Simulation summary

According to r²SCAN+rVV10, CdGdFrTe₃ in Cmcm, orthorhombic has a magnitude of the spin contribution to the gadolinium magnetic moment in the presence of SOC of 6.99 Bohr magnetons.

At the r2SCAN meta-GGA level, Pt₂IrLa₃ in C2/m, monoclinic shows an absorptive part ε_2 of the interband dielectric function averaged from 800 to 2500 nm of 21.

According to r²SCAN+rVV10, KBr₂Cl in Cm, monoclinic has a Br–Br nearest-neighbor distance of 2.49 angstrom, a shortest Br–Cl bond length of 2.49 angstrom and a shortest K–Cl bond length of 3.10 angstrom.

At the r²SCAN+U level, Hg3NpSe2Cl6 in C2/m shows a cell volume per atom of 29.6 Å³ per atom.

At the r2SCAN meta-GGA level, CrGaBiO₆ in P4₂nm, tetragonal shows a cell volume per atom of 10.9 Å³ per atom.

According to r²SCAN+U, Na₂BaMnP₂O₈ in P3̄m1, trigonal has a mean Bader basin volume V_Bader of Na of 8.9 Å3, a mean Bader basin volume V_Bader of Ba of 22.6 Å3, a mean Bader basin volume V_Bader of Mn of 9.5 Å3, a mean Bader basin volume V_Bader of P of 2.8 Å3 and a mean Bader basin volume V_Bader of O of 15.4 Å3.

At the r2SCAN meta-GGA level, Pt₅Ni₇ in C2/m, monoclinic shows a PDOS(E_F) of nickel 3d orbitals per eV per atom of Ni of 0.94 and a PDOS(E_F) of platinum 5d orbitals per eV per atom of Pt of 0.47.

According to r2SCAN meta-GGA, Ga₃Cu₁₂Ge in P4/mmm, tetragonal has a cell volume per atom of 12.2 Å³ per atom.

At the r2SCAN meta-GGA level, AlInNi₆ in P4/mmm, tetragonal shows a magnetic moment of 0.22 μ_B/atom.

At the r²SCAN+rVV10 level, C₅H₄N₄O in C2/c, monoclinic shows an electron effective mass along c of 1.2 m_e, an effective mass of electrons along the crystallographic b axis of 3.2 m_e and an electron effective mass m* parallel to the reciprocal axis a* of 9.4 m_e.

At the r2SCAN meta-GGA level, HgSrO₂ in R3̄m, rhombohedral shows a V_zz(Sr) of 5.65 ×10²¹ V/m², a η_Q(Sr) of 0.00, a size of the Sr NMR quadrupolar coupling C_Q of 41.7 MHz, a highest Sr NQR frequency of 6.95 MHz, a V_zz(O) of 13.4 ×10²¹ V/m² and a η_Q(O) of 0.00.

At the r2SCAN meta-GGA level, Pt₂NiCo in P4/mmm, tetragonal shows a m(Co) of 2.19 Bohr magnetons, a m(Ni) of 0.97 Bohr magnetons and a m(Pt) of 0.39 Bohr magnetons.

According to r2SCAN meta-GGA, Al₂AuZr in Cmcm, orthorhombic has a spectral reflectance R(λ) at 450 nm of 50 %, a spectral reflectance R(λ) at 550 nm of 50 %, a spectral reflectance R(λ) at 633 nm of 53 % and a spectral reflectance R(λ) at 650 nm of 53 %.

At the r2SCAN meta-GGA level, Zr2AgZn2 in P4/mbm shows a colour parameter L* of 79, an a* of 0.00, a b* (CIELAB color) of 5 and a chroma in the CIE L*a*b* colour space of 5.

According to r2SCAN meta-GGA, ZnCu₆MgSr₂ in C2/m, monoclinic has a spectral reflectance R(λ) at 450 nm of 55 %, a spectral reflectance R(λ) at 550 nm of 69 %, a spectral reflectance R(λ) at 633 nm of 73 % and a spectral reflectance R(λ) at 650 nm of 73 %.

According to r2SCAN meta-GGA, CoFe₃ in Imma, orthorhombic has a bulk elastic modulus of 195 GPa.

At the r2SCAN meta-GGA level, Pt₂B in Fddd, orthorhombic shows a volume-normalised absorption cross-section of a small spherical particle in water over 400–700 nm of 17 μm²/μm³ and a volume-normalised absorption cross-section of a small spherical particle in water over 700–1350 nm of 4.7 μm²/μm³.

According to r2SCAN meta-GGA, SnZrMg in P4/nmm, tetragonal has a colour parameter L* of 77, an a* of 0.00, a b* (CIELAB color) of 4 and a chroma in the CIE L*a*b* colour space of 4.

According to r²SCAN+rVV10, PuCrO₆ in C2, monoclinic has a magnetic moment of 0.25 μ_B/atom.

At the r2SCAN meta-GGA level, Zn₄Rh₃Mn in P4/mmm, tetragonal shows a cell volume per atom of 13.6 Å³ per atom.

According to r2SCAN meta-GGA, Al₂Au₄MgSr in R3̄m, rhombohedral has a shortest Au–Al bond length of 2.67 angstrom, a shortest Mg–Au bond length of 2.69 angstrom and a shortest Sr–Au bond length of 3.25 angstrom.

According to r²SCAN+U+rVV10 shifted to the HSE06 gap, KHgMnBr5 in C2/c has a calculated absorption onset energy minus bandgap of 0.24 eV, a direct-transition absorption onset at α = 10 × 10⁴ cm⁻¹ of 3.20 eV, an optical absorption coefficient for vertical transitions at a wavelength of 589 nm of 0.00 per μm and an ideal PCE at 0.5 μm absorber thickness (direct transitions only) of 7.1 %.

At the r2SCAN meta-GGA level, Fe₂Sc₃Si₃ in Cmcm, orthorhombic shows a (ρλ)_max (worst transport axis) of 173 ×10⁻¹⁶ Ω m².

At the r²SCAN+U level, Mn₃OF₅ in P1̄, triclinic shows a shortest Mn–O bond length of 1.92 angstrom and a shortest Mn–F bond length of 2.00 angstrom.